DFT results

1. NiPr₃Te (P2₁/m, no. 11): DFT (r2SCAN) theoretical density 6.85 g/cc, ΔE vs. competing phases 17 meV/atom, density of states at the Fermi level 0.93 per eV per atom
2. AuFe₄Nb (F-43m, no. 216): r2SCAN+rVV10 theoretical density 10.64 g/cc, ΔE vs. competing phases 32 meV/atom, cohesive energy of the solid 5.08 eV/atom, density of states at the Fermi level 0.94 per eV per atom
3. AlF3 (P4/nmm): DFT (r2SCAN) theoretical density 2.98 g/cc, ΔE vs. competing phases 23 meV/atom, cohesive energy of the solid 5.40 eV/atom; vs expt.: AlF3 (R-3c): density 3.07 g/cm³ (288 to 298 K), cohesive energy 2067.5 kJ/mol (298 K, standard enthalpy of atomisation)
4. Ga₃LaCa (Cmcm, no. 63): DFT (r2SCAN) theoretical density 5.17 g/cc, ΔE vs. competing phases -1 meV/atom, cohesive energy of the solid 3.61 eV/atom, density of states at the Fermi level 0.51 per eV per atom
5. YSc3O6 (P21/m): DFT (r2SCAN) theoretical density 4.61 g/cc, ΔE vs. competing phases 42 meV/atom, cohesive energy of the solid 7.15 eV/atom
6. VRh2 (Pnma): DFT (r2SCAN) theoretical density 10.44 g/cc, ΔE vs. competing phases 8 meV/atom, cohesive energy of the solid 5.61 eV/atom, density of states at the Fermi level 0.80 per eV per atom
7. zinc blende ZnS: DFT (r2SCAN) theoretical density 4.13 g/cc, ΔE vs. competing phases -599 meV/atom, cohesive energy of the solid 3.19 eV/atom; vs expt.: density 4.09 g/cm³ (sphalerite), cohesive energy 609 kJ/mol (zinc blende)
8. sodium cyanate (Cm, no. 8), no spin: DFT (r2SCAN) theoretical density 1.96 g/cc, cohesive energy of the solid 5.12 eV/atom
9. ZnSc2Se4 (Fd-3m): DFT (r2SCAN) theoretical density 4.70 g/cc, ΔE vs. competing phases 14 meV/atom, cohesive energy of the solid 4.44 eV/atom
10. InY₃O₆ (Ia-3, no. 206): DFT (r2SCAN) theoretical density 5.47 g/cc, ΔE vs. competing phases 30 meV/atom, cohesive energy of the solid 6.52 eV/atom
11. GaSiO₃ (P-31m, no. 162): DFT (r2SCAN) theoretical density 4.24 g/cc, ΔE vs. competing phases 59 meV/atom, cohesive energy of the solid 5.67 eV/atom
12. AlSc₂Si₂ (P4/mbm, no. 127): DFT (r2SCAN) theoretical density 3.32 g/cc, ΔE vs. competing phases -25 meV/atom, cohesive energy of the solid 4.94 eV/atom, density of states at the Fermi level 0.31 per eV per atom
13. Sc6SiSe5 (C2/m): DFT (r2SCAN) theoretical density 4.67 g/cc, ΔE vs. competing phases -7 meV/atom, cohesive energy of the solid 5.16 eV/atom, density of states at the Fermi level 0.50 per eV per atom
14. La3GaSe2 (Immm): r2SCAN+rVV10 theoretical density 6.11 g/cc, ΔE vs. competing phases 33 meV/atom, cohesive energy of the solid 5.26 eV/atom, density of states at the Fermi level 0.31 per eV per atom
15. Co₃Fe₃Si₂ (R3m, no. 160): DFT (r2SCAN) theoretical density 7.66 g/cc, ΔE vs. competing phases -2 meV/atom, cohesive energy of the solid 5.07 eV/atom, density of states at the Fermi level 0.18 per eV per atom
16. ordered Hf₀.₅Ti₀.₅Ru (P4/mmm, no. 123): DFT (r2SCAN) theoretical density 11.37 g/cc, ΔE vs. competing phases 30 meV/atom, cohesive energy of the solid 6.73 eV/atom, density of states at the Fermi level 0.19 per eV per atom